Computed values

Q: What does HSE06 on r²SCAN geometries give for an O atom (bonded to 1 In, 2 Ga and 1 Zn at 1.90 to 2.24 Å) in amorphous 1:3:2 indium-gallium-zinc oxide (defect-free, quenched sample 2) (remark: such values missed their lab check; a learned potential made the glass; the sign means little, as η is near 1)?
A: The ¹⁷O QCC (C_Q) is -2.32 MHz.

Q: What does r²SCAN with semicore states give for an O atom (bonded to 2 In and 1 Zn at 1.99 to 2.18 Å) in amorphous indium zinc oxide with an atomic In:Zn ratio of 1:2 (defect-free, quenched sample 1) (remark: such values missed their lab check; a learned potential made the glass)?
A: The ¹⁷O QCC (C_Q) is 3.80 MHz.